Within r²SCAN, RbNa5P2 in P3m1 is found to have a formation energy of -0.4 eV per atom.
Sr2Zr3O8 in C2/m was studied in PBEsol (remark: doubtful: two programs disagree under PBEsol), where its formation energy equals -3.4 eV per atom.
Within HSE06, Mg4Al3GaAs4O4 in P1 is found to have a formation energy of -1.5 eV per atom.
Within r²SCAN+D3(BJ)-ATM, MgBe2ZnSe4 in P-42m is found to have a formation energy of -1.0 eV per atom.
Within r²SCAN, monoclinic MgSn$_{2}$ZnTe$_{4}$ (magnesium tin zinc telluride) in C2/m is found to have a formation energy of -0.4 eV per atom.
orthorhombic GeMo$_{2}$Si in Amm2 was studied in optB88-vdW, where its formation energy equals 0.1 eV per atom.
Within PET-OMAD-S (machine-learned potential), tetragonal Y-Ag-Cu compound YAgCu in I4mm is found to have a formation energy of -0.2 eV per atom.
Ga4AlAs4N in P1 was studied in PET-OMat-S+D3(BJ) (machine-learned potential), where its formation energy equals -0.3 eV per atom.
Within r²SCAN+rVV10, Hf3TiN4 in Pmm2 is found to have a formation energy of -2.0 eV per atom.
rhombohedral Cd$_{4}$MgS$_{2}$Te$_{3}$ in R3m was studied in rSCAN (remark: doubtful: it includes the strain energy of another functional's geometry), where its formation energy equals -0.7 eV per atom.
monoclinic Cu$_{2}$GeLa$_{2}$Mg$_{2}$Si$_{3}$ in C2 was studied in PET-MAD-S 1.6 (machine-learned potential), where its formation energy equals -0.6 eV per atom.
Within HSE06, monoclinic SrCaSe$_{4}$ (strontium calcium selenide) in P2/c is found to have a formation energy of -1.4 eV per atom.
Within MS-PBEl, LaIr3Ni2 in P6/mmm is found to have a formation energy of -0.4 eV per atom.
rhombohedral Ag$_{2}$TlBiCl$_{6}$ (silver thallium bismuth chloride) in R3 was studied in AM05, where its formation energy equals -0.7 eV per atom.
monoclinic Rb$_{2}$Cd$_{2}$SnTe$_{4}$ (rubidium cadmium tin telluride) in C2/m was studied in PET-MAD-S 1.6 (machine-learned potential), where its formation energy equals -0.8 eV per atom.
Within PET-OMat-S (machine-learned potential), orthorhombic Hf-W-Pt compound HfWPt$_{4}$ in Pmmm is found to have a formation energy of -0.7 eV per atom.